r2SCAN+rVV10 predicts that the reaction SiF4(g) → SiF3* + F* (dissociative adsorption; SiF3 goes to the C atom and F to the Si atom) at two bonded surface atoms (bare Si and bare C) on otherwise H-covered (112̄0) surface of 4H-SiC (1.07 nm² cell) has a R(Si-C) in the transition-state geometry, new bond of 2.88 angstrom, a R(F-Si) in the transition-state geometry, new bond of 2.12 angstrom, a d(Si–F) at the TS (bond cleaved) of 1.64 angstrom and a lower bound on the magnitude of the imaginary frequency at the transition state of 117 cm^-1.